DFT (PBEsol) run on ordered Sc0.4In0.6N (#160) finished: harmonic mean of the directional hole effective masses = 0.471 m_0, Hill-averaged shear modulus G_H = 47.31 GPa, VRH-averaged elastic modulus E = 127.6 GPa, c11 = 229.7 GPa, c12 = 111.5 GPa